Computed values

We ran DFT-r2SCAN on monoclinic TiPd2Au2 (space group C2/m) and found that its CIE 1976 lightness is 80, its a* (CIELAB colour) is 1, its b* value is -5 and its C*ab is 5. We ran DFT-r2SCAN on DyAl3 (space group R-3m) and found that its CIE 1976 lightness is 81, its a* (CIELAB colour) is 0.00, its b* value is -3 and its C*ab is 3. When tetragonal Ca2Rh4ZnSn3 (space group P-4m2) is calculated with DFT-r2SCAN, the CIE 1976 lightness is 81, the a* (CIELAB colour) is 0.00, the b* value is 5 and the C*ab is 5. When Sr3Ni2Cu4P6 (space group Immm) is calculated with DFT-r2SCAN, the CIE 1976 lightness is 68, the a* (CIELAB colour) is 10, the b* value is 11 and the C*ab is 15. When monoclinic Ag3Ga2Al2 (space group C2/m) is calculated with DFT-r2SCAN, the CIE 1976 lightness is 85, the a* (CIELAB colour) is -1, the b* value is -4 and the C*ab is 4. When rhombohedral Hf4PdC3 (space group R-3m) is calculated with DFT-r2SCAN, the CIE 1976 lightness is 74, the a* (CIELAB colour) is 1, the b* value is 4 and the C*ab is 5. When tetragonal Sc2Mg3AgAu2 (space group P-4m2) is calculated with DFT-r2SCAN, the CIE 1976 lightness is 74, the a* (CIELAB colour) is 1, the b* value is 7 and the C*ab is 7. When tetragonal CeFe2P2 (space group I4/mmm) is calculated with DFT-r2SCAN, the CIE 1976 lightness is 76, the a* (CIELAB colour) is 3, the b* value is 9 and the C*ab is 9. When tetragonal MgCu8 (space group I4/mmm) is calculated with DFT-r2SCAN, the CIE 1976 lightness is 86, the a* (CIELAB colour) is 5, the b* value is 11 and the C*ab is 12. When MgIr2Al2 (space group P4/mbm) is calculated with DFT-r2SCAN, the CIE 1976 lightness is 80, the a* (CIELAB colour) is -1, the b* value is 4 and the C*ab is 4. When monoclinic Ba6PSe2Br3 (space group C2/m) is calculated with r2SCAN+rVV10, the CIE 1976 lightness is 38, the a* (CIELAB colour) is -13, the b* value is -7 and the C*ab is 15. When Ca6Ag5Au (space group Cmmm) is calculated with DFT-r2SCAN, the CIE 1976 lightness is 84, the a* (CIELAB colour) is -2, the b* value is 11 and the C*ab is 11. When In2Ga4Al (space group Cmmm) is calculated with DFT-r2SCAN, the CIE 1976 lightness is 97, the a* (CIELAB colour) is 0.00, the b* value is 0.00 and the C*ab is 0.00. We ran DFT-r2SCAN on cubic MoSi (space group P2_13) and found that its CIE 1976 lightness is 72, its a* (CIELAB colour) is -5, its b* value is -5 and its C*ab is 7. We ran DFT-r2SCAN on triclinic Ni2PdSe4 (space group P-1) and found that its CIE 1976 lightness is 80, its a* (CIELAB colour) is -1, its b* value is 7 and its C*ab is 7. When Y3Pt12Zn (space group P4/mmm) is calculated with DFT-r2SCAN, the CIE 1976 lightness is 80, the a* (CIELAB colour) is -4, the b* value is -8 and the C*ab is 9. When La2In2Sn (space group C2/m) is calculated with DFT-r2SCAN, the CIE 1976 lightness is 76, the a* (CIELAB colour) is -1, the b* value is 1 and the C*ab is 2. We ran DFT-r2SCAN on monoclinic RuIrTe4 (space group P2/m) and found that its CIE 1976 lightness is 74, its a* (CIELAB colour) is -1, its b* value is -1 and its C*ab is 1. We ran DFT-r2SCAN on hexagonal ScCuSi (space group P6_3mc) and found that its CIE 1976 lightness is 81, its a* (CIELAB colour) is 0.00, its b* value is 9 and its C*ab is 9. We ran DFT-r2SCAN on MgAg5Ga6 (space group C2/m) and found that its CIE 1976 lightness is 93, its a* (CIELAB colour) is 0.00, its b* value is 0.00 and its C*ab is 0.00. We ran DFT-r2SCAN on hexagonal SrPd2Al3 (space group P6/mmm) and found that its CIE 1976 lightness is 82, its a* (CIELAB colour) is 0.00, its b* value is 10 and its C*ab is 10. When Y5Ga3 (space group P4/ncc) is calculated with DFT-r2SCAN, the CIE 1976 lightness is 75, the a* (CIELAB colour) is 5, the b* value is 18 and the C*ab is 19. When La4Cu3In (space group Pmm2) is calculated with DFT-r2SCAN, the CIE 1976 lightness is 81, the a* (CIELAB colour) is -3, the b* value is 9 and the C*ab is 10. We ran DFT-r2SCAN on cubic Y4IrAg (space group F-43m) and found that its CIE 1976 lightness is 79, its a* (CIELAB colour) is 0.00, its b* value is -4 and its C*ab is 4.